Calculated properties

[r2SCAN meta-GGA] CoV3S8 (P63mc): partial DOS of Co 3d states at E_F per eV and Co atom = 0.24, partial DOS of V 3d states at E_F per eV and V atom = 0.87, partial DOS of S 3p states at E_F per eV and S atom = 0.25
[r2SCAN meta-GGA] Sn2Sc6CN (No. 123): partial DOS of Sc 3d states at E_F per eV and Sc atom = 0.83, partial DOS of Sn 5s states at E_F per eV and Sn atom = 0.001, partial DOS of Sn 5p states at E_F per eV and Sn atom = 0.017, partial DOS of C 2p states at E_F per eV and C atom = 0.035, partial DOS of N 2p states at E_F per eV and N atom = 0.035
[r²SCAN+rVV10] BaAg2Cl6 (Immm): partial DOS of Ag 4d states at E_F per eV and Ag atom = 0.50, partial DOS of Ba 5d states at E_F per eV and Ba atom = 0.023, partial DOS of Cl 3p states at E_F per eV and Cl atom = 0.31
[r2SCAN meta-GGA] Fe6Ni5Rh (Cmmm): partial DOS of Fe 3d states at E_F per eV and Fe atom = 0.74, partial DOS of Ni 3d states at E_F per eV and Ni atom = 0.44, partial DOS of Rh 4d states at E_F per eV and Rh atom = 0.46
[r2SCAN meta-GGA] SnTiHfC (No. 164): partial DOS of Hf 5d states at E_F per eV and Hf atom = 0.72, partial DOS of Ti 3d states at E_F per eV and Ti atom = 0.76, partial DOS of Sn 5s states at E_F per eV and Sn atom = 0.022, partial DOS of Sn 5p states at E_F per eV and Sn atom = 0.21, partial DOS of C 2p states at E_F per eV and C atom = 0.053
[r2SCAN meta-GGA] IrRh6Ni (No. 123): partial DOS of Ni 3d states at E_F per eV and Ni atom = 1.10, partial DOS of Rh 4d states at E_F per eV and Rh atom = 1.00, partial DOS of Ir 5d states at E_F per eV and Ir atom = 0.92
[r2SCAN meta-GGA] AuMgBa2 (No. 38): partial DOS of Ba 5d states at E_F per eV and Ba atom = 0.99, partial DOS of Au 5d states at E_F per eV and Au atom = 0.037
[r2SCAN meta-GGA] Au2Mg7 (No. 164): partial DOS of Au 5d states at E_F per eV and Au atom = 0.029
[r2SCAN meta-GGA] In2Ni9Sm (No. 127): partial DOS of Sm 5d states at E_F per eV and Sm atom = 0.33, partial DOS of Ni 3d states at E_F per eV and Ni atom = 0.81, partial DOS of In 5s states at E_F per eV and In atom = 0.060, partial DOS of In 5p states at E_F per eV and In atom = 0.25
[r²SCAN+rVV10] Pt2MnTe6 (No. 12): partial DOS of Mn 3d states at E_F per eV and Mn atom = 0.23, partial DOS of Pt 5d states at E_F per eV and Pt atom = 0.10, partial DOS of Te 5s states at E_F per eV and Te atom = 0.007, partial DOS of Te 5p states at E_F per eV and Te atom = 0.32
[r2SCAN meta-GGA] ordered LaPd2Ge1.5Si0.5 (No. 115): partial DOS of La 5d states at E_F per eV and La atom = 0.75, partial DOS of La 4f states at E_F per eV and La atom = 0.089, partial DOS of Pd 4d states at E_F per eV and Pd atom = 0.30, partial DOS of Ge 4s states at E_F per eV and Ge atom = 0.046, partial DOS of Ge 4p states at E_F per eV and Ge atom = 0.51, partial DOS of Si 3p states at E_F per eV and Si atom = 0.31
[r2SCAN meta-GGA] GaPdSr (No. 57): partial DOS of Sr 4d states at E_F per eV and Sr atom = 0.36, partial DOS of Pd 4d states at E_F per eV and Pd atom = 0.13, partial DOS of Ga 4s states at E_F per eV and Ga atom = 0.060, partial DOS of Ga 4p states at E_F per eV and Ga atom = 0.39
[r2SCAN meta-GGA] Ru5MnV2 (No. 139): partial DOS of V 3d states at E_F per eV and V atom = 1.07, partial DOS of Mn 3d states at E_F per eV and Mn atom = 0.81, partial DOS of Ru 4d states at E_F per eV and Ru atom = 1.08
[r2SCAN meta-GGA] GaSc2Ge (No. 38): partial DOS of Sc 3d states at E_F per eV and Sc atom = 0.94, partial DOS of Ga 4s states at E_F per eV and Ga atom = 0.011, partial DOS of Ga 4p states at E_F per eV and Ga atom = 0.28, partial DOS of Ge 4s states at E_F per eV and Ge atom = 0.007, partial DOS of Ge 4p states at E_F per eV and Ge atom = 0.16
[r2SCAN meta-GGA] Al3Ag7 (No. 12): partial DOS of Ag 4d states at E_F per eV and Ag atom = 0.048, partial DOS of Al 3p states at E_F per eV and Al atom = 0.45
[r2SCAN meta-GGA] YZr4N4 (I4/m): partial DOS of Y 4d states at E_F per eV and Y atom = 0.52, partial DOS of Zr 4d states at E_F per eV and Zr atom = 0.48, partial DOS of N 2p states at E_F per eV and N atom = 0.10
[r2SCAN meta-GGA] Al4Au3Sr2Ge (No. 115): partial DOS of Sr 4d states at E_F per eV and Sr atom = 0.49, partial DOS of Au 5d states at E_F per eV and Au atom = 0.083, partial DOS of Al 3p states at E_F per eV and Al atom = 0.43, partial DOS of Ge 4s states at E_F per eV and Ge atom = 0.071, partial DOS of Ge 4p states at E_F per eV and Ge atom = 0.29
[r2SCAN meta-GGA] NiCr3P2 (No. 26): partial DOS of Cr 3d states at E_F per eV and Cr atom = 0.69, partial DOS of Ni 3d states at E_F per eV and Ni atom = 0.35, partial DOS of P 3p states at E_F per eV and P atom = 0.15
[r2SCAN meta-GGA] Ni2IrPd (R-3m): partial DOS of Ni 3d states at E_F per eV and Ni atom = 0.71, partial DOS of Ir 5d states at E_F per eV and Ir atom = 0.72, partial DOS of Pd 4d states at E_F per eV and Pd atom = 0.55
[r2SCAN meta-GGA] Fe9W2Hf (No. 166): partial DOS of Hf 5d states at E_F per eV and Hf atom = 0.32, partial DOS of W 5d states at E_F per eV and W atom = 0.86, partial DOS of Fe 3d states at E_F per eV and Fe atom = 0.43
[r2SCAN meta-GGA] Co2NiPdN (P4/mmm): partial DOS of Co 3d states at E_F per eV and Co atom = 0.90, partial DOS of Ni 3d states at E_F per eV and Ni atom = 0.91, partial DOS of Pd 4d states at E_F per eV and Pd atom = 0.44, partial DOS of N 2p states at E_F per eV and N atom = 0.13
[r2SCAN meta-GGA] PdRh2Si (No. 123): partial DOS of Rh 4d states at E_F per eV and Rh atom = 0.86, partial DOS of Pd 4d states at E_F per eV and Pd atom = 0.83, partial DOS of Si 3p states at E_F per eV and Si atom = 0.11
[r2SCAN meta-GGA] NaTl-type InLi: partial DOS of In 5s states at E_F per eV and In atom = 0.091, partial DOS of In 5p states at E_F per eV and In atom = 0.13
[r2SCAN meta-GGA] ordered Mg0.5Zn0.5Zr3 (No. 123): partial DOS of Zr 4d states at E_F per eV and Zr atom = 0.86, partial DOS of Zn 3d states at E_F per eV and Zn atom = 0.013